formula; symmetry; theory; result
ZrNiAl; #62; r2SCAN; "interband ε2 (0.5 eV) 62; interband ε2 (0.75 eV) 52; interband ε2 (1 eV) 45; interband ε2 (1.25 eV) 29; interband ε2 (1.5 eV) 24; interband ε2 (2 eV) 16"
La8NiGa2; C2/m; r2SCAN; "interband ε2 (0.5 eV) 93; interband ε2 (0.75 eV) 60; interband ε2 (1 eV) 46; interband ε2 (1.25 eV) 42; interband ε2 (1.5 eV) 34; interband ε2 (2 eV) 26"
Zr5P2Te4; #166; r²SCAN+rVV10; "interband ε2 (3 eV) 13; interband ε2 (5 eV) 8.3"
Ni3CuN; Pm-3m; r2SCAN; "interband ε2 (0.5 eV) 74; interband ε2 (0.75 eV) 51; interband ε2 (1 eV) 22; interband ε2 (1.25 eV) 23; interband ε2 (1.5 eV) 14; interband ε2 (2 eV) 7.9"
rock-salt TbSe; -; r2SCAN; "interband ε2 (0.5 eV) 3.6; interband ε2 (0.75 eV) 1.9; interband ε2 (1 eV) 1.8; interband ε2 (1.25 eV) 1.7; interband ε2 (1.5 eV) 1.6; interband ε2 (2 eV) 1.3"
Y2Cu2Zn; #71; r2SCAN; "interband ε2 (0.5 eV) 73; interband ε2 (0.75 eV) 64; interband ε2 (1 eV) 47; interband ε2 (1.25 eV) 33; interband ε2 (1.5 eV) 22; interband ε2 (2 eV) 12"
Sr2IrZn7; #115; r2SCAN; "interband ε2 (3 eV) 7.8; interband ε2 (5 eV) 5.4"
BaMgZnAl2; #44; r2SCAN; "interband ε2 (0.5 eV) 32; interband ε2 (0.75 eV) 22; interband ε2 (1 eV) 18; interband ε2 (1.25 eV) 23; interband ε2 (1.5 eV) 20; interband ε2 (2 eV) 23"
CaIn5Al; #123; r2SCAN; "interband ε2 (3 eV) 12; interband ε2 (5 eV) 2.8"
LiAcMgPt2; I-4m2; r2SCAN; "interband ε2 (3 eV) 11; interband ε2 (5 eV) 5.1"
Sc6Al2ON; #225; r2SCAN; "interband ε2 (0.5 eV) 2.7; interband ε2 (0.75 eV) 0.85; interband ε2 (1 eV) 6.1; interband ε2 (1.25 eV) 11; interband ε2 (1.5 eV) 16; interband ε2 (2 eV) 25"
TiNiAl; #189; r2SCAN; "interband ε2 (0.5 eV) 20; interband ε2 (0.75 eV) 44; interband ε2 (1 eV) 38; interband ε2 (1.25 eV) 38; interband ε2 (1.5 eV) 39; interband ε2 (2 eV) 26"
La2Cu7Zn3; #10; r2SCAN; "interband ε2 (0.5 eV) 96; interband ε2 (0.75 eV) 65; interband ε2 (1 eV) 47; interband ε2 (1.25 eV) 29; interband ε2 (1.5 eV) 19; interband ε2 (2 eV) 7.6"
Pd2Ag4Au3; #12; r2SCAN; "interband ε2 (0.5 eV) 87; interband ε2 (0.75 eV) 30; interband ε2 (1 eV) 22; interband ε2 (1.25 eV) 16; interband ε2 (1.5 eV) 14; interband ε2 (2 eV) 12"
ordered PdIn0.5Al0.5; #123; r2SCAN; "interband ε2 (0.5 eV) 19; interband ε2 (0.75 eV) 5.3; interband ε2 (1 eV) 2.7; interband ε2 (1.25 eV) 1.9; interband ε2 (1.5 eV) 3.9; interband ε2 (2 eV) 7.5"
SrMg4Si2; #136; r2SCAN; "interband ε2 (3 eV) 16; interband ε2 (5 eV) 4.6"
LaRhAuSi2; #119; r2SCAN; "interband ε2 (0.5 eV) 56; interband ε2 (0.75 eV) 48; interband ε2 (1 eV) 26; interband ε2 (1.25 eV) 17; interband ε2 (1.5 eV) 14; interband ε2 (2 eV) 12"
Ni6Au2NS; #166; r2SCAN; "interband ε2 (0.5 eV) 63; interband ε2 (0.75 eV) 49; interband ε2 (1 eV) 24; interband ε2 (1.25 eV) 21; interband ε2 (1.5 eV) 19; interband ε2 (2 eV) 12"
Ba2Rh2Sn; #15; r2SCAN; "interband ε2 (3 eV) 13; interband ε2 (5 eV) 4.2"
La4AuC; #15; r2SCAN; "interband ε2 (3 eV) 8.7; interband ε2 (5 eV) 6.1"
Cu7Ag2; I4/mmm; r2SCAN; "interband ε2 (3 eV) 5.3; interband ε2 (5 eV) 5.6"
Sc3Zr3FeSb2; #189; r2SCAN; "interband ε2 (3 eV) 13; interband ε2 (5 eV) 7.9"
ordered In0.25Ga0.75; #225; r2SCAN; "interband ε2 (3 eV) 3.0; interband ε2 (5 eV) 0.68"
CaPtSn; P-62m; r2SCAN; "interband ε2 (3 eV) 12; interband ε2 (5 eV) 6.7"
SmRhSi3; #107; r2SCAN; "interband ε2 (0.5 eV) 34; interband ε2 (0.75 eV) 38; interband ε2 (1 eV) 30; interband ε2 (1.25 eV) 28; interband ε2 (1.5 eV) 32; interband ε2 (2 eV) 23"
La4ZrN5; #79; r2SCAN; "interband ε2 (3 eV) 4.2; interband ε2 (5 eV) 7.5"
NdRhIn; #189; r2SCAN; "interband ε2 (3 eV) 13; interband ε2 (5 eV) 6.1"
Mg3Ir5B2; #127; r2SCAN; "interband ε2 (0.5 eV) 61; interband ε2 (0.75 eV) 33; interband ε2 (1 eV) 21; interband ε2 (1.25 eV) 12; interband ε2 (1.5 eV) 13; interband ε2 (2 eV) 11"
LaNiPtGa2; #129; r2SCAN; "interband ε2 (0.5 eV) 77; interband ε2 (0.75 eV) 52; interband ε2 (1 eV) 41; interband ε2 (1.25 eV) 24; interband ε2 (1.5 eV) 18; interband ε2 (2 eV) 15"
YCuGa2; Cmcm; r2SCAN; "interband ε2 (3 eV) 15; interband ε2 (5 eV) 8.5"
YHfIr; #62; r2SCAN; "interband ε2 (0.5 eV) 66; interband ε2 (0.75 eV) 36; interband ε2 (1 eV) 21; interband ε2 (1.25 eV) 17; interband ε2 (1.5 eV) 17; interband ε2 (2 eV) 16"
Li(O2)4; #166; r²SCAN+rVV10; "interband ε2 (3 eV) 1.9; interband ε2 (5 eV) 0.00"